DFT results

We ran HSE06+D3 on monoclinic Pt$_4$S$_3$Se$_5$ (No. 6) and found that its avg. interlayer spacing is 5.226 Å. We ran HSE06+D3 on monoclinic PtSSe (No. 8) and found that its avg. interlayer spacing is 5.279 Å. We ran r2SCAN+D3(BJ) on NbMoS2Se2 (C2/m) and found that its avg. interlayer spacing is 6.280 Å. We ran r2SCAN+D3(BJ) on monoclinic TeSe$_2$ (No. 12) and found that its avg. interlayer spacing is 4.017 Å. We ran r2SCAN+D3(BJ) on Ti2TeSe6 (C2/m) and found that its avg. interlayer spacing is 6.187 Å. When a sheet of monoclinic NpSeO$_5$ (No. 11) (N = 2 layers) is calculated with rVV10, the avg. interlayer spacing is 5.300 Å. We ran r2SCAN+rVV10 on monoclinic Pb$_2$CaO$_2$Cl$_2$ (No. 12) and found that its avg. interlayer spacing is 6.383 Å. When monoclinic HfSSe (No. 12) is calculated with r2SCAN+D3(BJ), the avg. interlayer spacing is 6.078 Å. We ran r2SCAN+D3(BJ) on monoclinic SnTi$_2$NbS$_8$ (No. 5) and found that its avg. interlayer spacing is 5.740 Å. When monoclinic HfTeSe$_4$ (No. 10) is calculated with r2SCAN+D3(BJ), the avg. interlayer spacing is 6.160 Å. We ran HSE06+D3 on monoclinic CaSr$_2$I$_6$ (No. 12) and found that its avg. interlayer spacing is 7.180 Å. We ran rVV10 on monoclinic SnTiSe$_4$ (No. 12) and found that its avg. interlayer spacing is 5.939 Å. When monoclinic ZrSnBr$_6$ (No. 12) is calculated with HSE06+D3, the avg. interlayer spacing is 5.983 Å. When HfTiS4 (C2/m) is calculated with HSE06+D3, the avg. interlayer spacing is 5.923 Å. We ran r2SCAN+D3(BJ) on monoclinic ThCaI$_6$ (No. 12) and found that its avg. interlayer spacing is 6.502 Å. When monoclinic TiZrHf$_3$Se$_{10}$ (No. 8) is calculated with HSE06+D3, the avg. interlayer spacing is 6.297 Å.